Simulation summary

According to LC-ωPBE-D3(BJ)/SMD//B3LYP-D4, the aqueous cleavage of the Ge-Ge bond of Ge(GeH3)(OH)2-GeH3 (a cluster model of germanium) by HF2⁻ (6 further explicit waters, etchant at 1 mol/L, associative path) (remark: this method missed its lab check) has a ΔG of the reactant complex vs. separated reactants (25 °C) of 16.7 kJ/mol, a first transition-state Gibbs energy referenced to infinitely separated reactants (germanium–fluorine bond formation and 2 hydrogen transfers, 25 °C) of 60.3 kJ/mol, a G_rel of the 1st intermediate (adduct, T = 25 °C, referenced to separated reactants) of 36.3 kJ/mol, a ΔG_TS2 (Ge-Ge breaking, T = 25 °C, relative to the free reactants) of 137.5 kJ/mol, a Gibbs energy of the 2nd intermediate with respect to the infinitely separated reactants at 25 °C (bond ruptured, new group attached to the centre) of 127.5 kJ/mol and a Gibbs free energy of the product complex relative to the separated reactants at 25 °C of 10.6 kJ/mol.
At the PBEsol (partly with r²SCAN force constants) + T-matrix level, F on O's site in β-Ga2O3 (space group C2/m) (threefold (two octahedral Ga neighbors) O site, charge +1) (remark: not checked against measurements; the defect's scattering is probably a little low; a charged defect's resonance can depend on the cell's size) shows a lowest resonant phonon-scattering frequency, sharp or broad, from the scattering phase shifts of 6.5 THz.
According to r²SCAN on HSE06 geometries, substitutional strontium on the hafnium site paired with an oxygen monovacancy in monoclinic hafnium dioxide (space group P2₁/c) (q = +1, S = 1/2, 3-fold coordinated O site with a mean Hf–O distance of 2.08 Å, approximate C1 symmetry) (remark: this charge is never the stable one) has a sum of Hf atomic spin populations of -0.04 electrons, a sum of O atomic spin populations of 1.03 electrons and a sum of Sr atomic spin populations of 0.01 electrons.
According to transition-state theory with Eckart tunneling on ωB97M-V//ωB97X-D3(BJ), the gas-phase protolysis GeCl4 + (CH3)2NNH2 → GeCl3NHN(CH3)2 + HCl (remark: this method missed its lab check on rates) has a log10(k_∞/cm³ molecule⁻¹ s⁻¹) at 100 °C of -23.2, a log10(k_∞/cm³ molecule⁻¹ s⁻¹) at 200 °C of -21.5, a log10(k_∞/cm³ molecule⁻¹ s⁻¹) at 300 °C of -20.4 and a log10(k_∞/cm³ molecule⁻¹ s⁻¹) at 400 °C of -19.6.
According to PBEsol ΔSCF on HSE06 geometries, a Zn atom (bonded to 4 O at 1.90 to 2.12 Å; 2.1 Å from the defect's centre; 5.5 Å into the amorphous In3GaZn2O8 from the interface) at an O vacancy (charge +2; 4.0 Å into the amorphous In3GaZn2O8 from the interface) in a stack of amorphous In₃GaZn₂O₈ capped with amorphous HfO₂ (remark: atoms' shifts narrowly missed their lab check; one small model of the interface; atoms move off their sites; the defect has rebonded away from its first site) has a Zn 2p chemical shift from the average binding energy in the bulk-like region of the amorphous In₃GaZn₂O₈ in the absence of the defect of 0.52 eV, a zinc 2p chemical shift excluding final-state screening, referred to the average photoemission line inside the amorphous In₃GaZn₂O₈ film without the defect of 0.54 eV and a final-state shift ΔE_FS(Zn 2p) vs. the mean line inside a-In₃GaZn₂O₈ without the defect of -0.02 eV.
At the HSE level, substitutional nitrogen on the oxygen site paired with an indium monovacancy in cubic indium sesquioxide (In site with 6 O ligands, mean bond length 2.19 Å, net spin moment 1 μB when the charge is +3 and 0 μB when it is +2) (remark: it has rearranged away from the named sites; one charge is never the lowest (negative U); the same atoms are lower as another defect; the host also self-traps holes; from an extrapolated curve; such barriers missed their lab check, and real ones can be far lower) shows a non-radiative hole-capture barrier by Marcus theory, starting from charge state +2 of 0.14 eV.
According to r²SCAN, an O atom (bonded to 3 In and 1 Zn; 3.31 Å from the defect) at an O vacancy (charge +2; the missing O was bonded to 3 In; nearest metals In at 2.3 Å, In at 2.4 Å, In at 2.5 Å, Zn at 3.2 Å and In at 3.4 Å) in amorphous 2:1:2 indium-gallium-zinc oxide (remark: not checked against measurements; a learned potential made the glass; includes a lasting rearrangement of the glass; without the cell's charged background, about 0.2 eV higher per unit of positive charge; with the core hole its sign may differ) has an initial-state ΔBE(O 1s) vs. the O mean in the defect-free film of 0.48 eV and an O 1s BE shift (initial state only, same atom, defective minus pristine) of 0.44 eV.
According to ωB97X-D3(BJ), the gas-phase ligand exchange In(C2H5)(CH3)2 + Zn(C2H5)2 → In(C2H5)2(CH3) + Zn(C2H5)(CH3) has a new In–C bond length in the first product of 2.16 Å, a Mayer's bond order for the new indium-carbon bond in the first-listed product of 0.98, a net atomic charge of In in the first product by Hirshfeld partitioning of 0.58 e, a r_Zn–C (new bond in product 2) of 1.94 Å, a Mayer bond order between the newly bonded Zn and C atoms in the second product of 1.01 and a q(Zn) (Hirshfeld, second product) of 0.48 e.
At the HSE06 on r²SCAN geometries level, an O atom (bonded to 1 In, 2 Ga and 1 Zn; 3.91 Å from the defect) at interstitial H (charge -1; as H on metal; nearest metals Zn at 1.6 Å, Zn at 1.8 Å, Ga at 2.5 Å, Zn at 3.1 Å and Zn at 3.3 Å) in amorphous 1:3:6 indium-gallium-zinc oxide (remark: such values missed their lab check; a learned potential made the glass; usually not the lowest form at this charge) shows a ¹⁷O C_Q of 3.40 MHz.
According to r²SCAN+rVV10, ZrCp(NMe2)3 adsorbed on fluorinated monoclinic ZrO2(-111), with 18.0 F per nm² (coverage 0.75 per nm², intact) (remark: the surface is metastable, as it has a lower form; a bond of the surface opens) has a net atoms-in-molecules (Bader) charge on the adsorbate of 0.27 e and a vacuum level shift ΔE_vac due to adsorption of -1.55 eV.
According to ωB97X-D3(BJ), the transition state of the gas-phase protolysis MoH2(EtCp)2 + CH3OH → MoH(CH3O)(EtCp)2 + H2 (on the singlet surface) has an interatomic distance R(Mo-H) of the cleaving bond of 2.39 Å, a Mayer bond order of the breaking Mo–H bond of 0.33, an interatomic distance R(H-O) of the cleaving bond of 1.36 Å, a Mayer bond order of the breaking H–O bond of 0.24, a bond-forming Mo···O distance of 2.69 Å and a Mayer bond order (MBO) of the Mo–O bond being formed of 0.31.
According to DD-PBE0 on HSE06 geometries, substitutional lanthanum on the hafnium site paired with substitutional tantalum on the hafnium site in HZO (space group Pc) (polar orthorhombic phase, Hf and Zr in alternate (001) planes, charge -1, spin 1/2, about C1 symmetry, nucleus: Zr with 7 O at 2.04 to 2.26 Å, 3.45 Å from the atom with the most spin) (remark: hardly checked against measurements for such a metal; the isotropic part is numerically unsure by about 3 MHz; the isotropic part lacks core polarization) has an isotropic hyperfine parameter a for zirconium-91 of -7.94 MHz.
According to r²SCAN+rVV10, the band of the antisymmetric deformation of CH3 bonded to three Ru (2 modes per cell) at the reacting site after the step GaMe3 → GaMe2* + Me* on adsorbate-free Ru(0001) (computational cell 1.0 nm² in area) (remark: such values missed their lab check in r2SCAN+rVV10; the product may have lower forms) has a harmonic frequency ω of the band's lowest-frequency mode of 1310 1/cm and a highest harmonic normal-mode frequency within the band of 1323 1/cm.
At the r²SCAN+rVV10 level, the reaction O-Sb(OEt)2* + Se(SiMe3)2 → O-Sb(OEt)(Se(SiMe3))* + SiMe3(OEt) (ligand swap with a co-reactant; following O-H* + Sb(OEt)3 → O-Sb(OEt)2* + EtOH; the grafted Sb is bonded to one O of the surface) on SiO₂(101) surface (α-cristobalite) bearing 4.9 OH/nm² as single silanols (slab model with a 1.63 nm² lateral cell) shows a q_Bader of the reacting Sb atom at the TS of 1.85 e, a q_Bader of the reacting O atom at the TS of -1.30 e, a q_Bader of the reacting Se atom at the TS of -1.10 e and a q_Bader of the reacting Si atom at the TS of 2.84 e.
At the rev-vdW-DF2 level, the reaction Ni(iPr-dad)2(g) + 15/2 AlI3(g) → NiAl(s) + 13/2 AlI(g) + 6 C2H2(g) + 4 HCN(g) + 16 HI(g) (iPr-dad: 1,4-diisopropyl-1,4-diazabutadiene) (remark: this method missed its lab check, putting depositions too far uphill) shows an electronic energy of reaction of 46.38 eV, a Gibbs reaction energy at 200 °C, all gases at 1 bar each of 25.90 eV, a Gibbs reaction energy at 300 °C, all gases at 1 bar each of 22.31 eV and a Gibbs reaction energy at 400 °C, all gases at 1 bar each of 18.69 eV.
According to rev-vdW-DF2, the band of the symmetric N-H stretch of weakly hydrogen-bonded NH2 bonded to Si (one mode per cell) at the reacting site after the step N-H* + Hf(NMe2)4 → N-Hf(NMe2)3* + HNMe2 on β-Si₃N₄(10-10) with 4.5 NH₂/nm² and 4.5 NH/nm² (computational cell 1.3 nm² in area) (remark: not checked against measurements; the product may have lower forms) has an IR intensity per cell with the field normal to the surface of 2.6 km/mol.
At the collision-limit rate theory on ωB97M-V//ωB97X-D3(BJ) level, the homogeneous gas-phase protolytic reaction between Sn(OH)Cl and H₂O producing Sn(OH)₂ and HCl (remark: this method missed its lab check on rates; no saddle was found, and the real rate may be far lower) shows a base-10 logarithm of an upper bound on the probability of reaction per collision (100 °C, high-pressure limit) of -9.5, a base-10 logarithm of an upper bound on the probability of reaction per collision (200 °C, high-pressure limit) of -7.6, a base-10 logarithm of an upper bound on the probability of reaction per collision (300 °C, high-pressure limit) of -6.3 and a base-10 logarithm of an upper bound on the probability of reaction per collision (400 °C, high-pressure limit) of -5.4.
At the LAK on r²SCAN geometries level, an O atom (bonded to 2 In, 1 Ga and 1 Zn; 3.53 Å from the defect) at interstitial H (charge +1; as a hydroxyl; nearest metals In at 2.5 Å, Ga at 2.5 Å, Zn at 2.9 Å, In at 2.9 Å and In at 3.1 Å) in amorphous In-Ga-Zn oxide (In:Ga:Zn = 5:1:3) (remark: such values missed their lab check; a learned potential made the glass; includes a lasting rearrangement of the glass) shows a ¹⁷O C_Q of -2.87 MHz.
According to LDA + Kubo-Greenwood on PBEsol geometries, site-exchange disorder in trinickel silicide (space group Pm-3m) (S = 0.74 on a scale from 0 (random) to 1 (ordered), ferromagnetic start, no lattice vibrations, directional average) (remark: not checked against measurements; unreliable and perhaps mostly an artifact, as the method gives even the perfect crystal a sizable resistivity; the host has few or slow carriers, so it may be off severalfold) has a residual resistivity ρ_↑ of the spin channel parallel to the initial magnetic moments of 250 μΩ·cm and a ρ_0↓ (↓ = spin antiparallel to the starting moments) of 250 μΩ·cm.
According to r²SCAN+rVV10, monoclinic (P21/c) Hf0.25Zr0.75O2 with Al on 12.5% of the cation sites and compensating vacancies on 3.12% of the O sites (stress-free, one quasi-random Zr21Hf7Al4O62 cell) (remark: not checked against measurements) has a shortest cell edge in the pseudocubic setting of 5.044 Å, an intermediate pseudo-cubic cell parameter of 5.178 Å and a longest pseudocubic lattice parameter of 5.216 Å.
At the ωB97M-V/SMD//B3LYP-D4 level, aqueous-phase HF₂⁻ attack cleaving the Hf–N linkage of the Hf(OH)₃-NHHf(OH)₃ cluster representing an oxidized hafnium nitride surface (3 extra explicit H2O, [etchant] = 1 M, incoming ligand coordinates to the metal first) (remark: this method missed its lab check; rough, as its top isn't a saddle; the metal has fewer neighbors than in many solids, so may react far more easily than its film; the metal may hold too few waters; ωB97M-V's barriers on metals are below measured ones; forms with a further bridge, which can be much lower, were left out) shows a Gibbs free energy of activation ΔG‡ at 25 °C for the greatest climb from the reactants or any previously reached minimum of 65.3 kJ/mol and a log10(k_Eyring/s⁻¹) per bond at 25 °C with 1 mol/L etchant of 1.4.
According to HSE06 on r²SCAN+rVV10 geometries, wurtzite-phase BeO (fully relaxed cell) (remark: this method missed its lab check) has a calculated E_g of 9.62 eV.
At the r²SCAN on HSE06 geometries level, substitutional mercury on the silicon site in 4H-silicon carbide (space group P6₃mc) (4H polytype, charge +1, spin 3/2, on the hexagonal site of Si, about C3v symmetry, nucleus: Si with 4 C at 1.88 to 1.89 Å, 3.36 Å from the atom with the most spin, mean of 3 alike) (remark: the isotropic part lacks core polarization) shows a ²⁹Si a_iso of 1.57 MHz and a ²⁹Si anisotropic hyperfine parameter b (with A∥ = a + 2b) of -0.13 MHz.
According to G0W0@ωB97X-D3(BJ)//ωB97X-D3(BJ), gaseous Co(CO)2(NO) (name: dicarbonyl(nitrosyl)cobalt) (remark: not checked against measurements; spin-contaminated) has an ionization energy of occupied level 19, counted from the highest, degenerate levels grouped of 19.5 eV, an ionization energy of occupied level 20, counted from the highest, degenerate levels grouped of 20.6 eV, an ionization energy of occupied level 21, counted from the highest, degenerate levels grouped of 22.3 eV, an ionization energy of occupied level 22, counted from the highest, degenerate levels grouped of 34.6 eV and an ionization energy of occupied level 23, counted from the highest, degenerate levels grouped of 35.5 eV.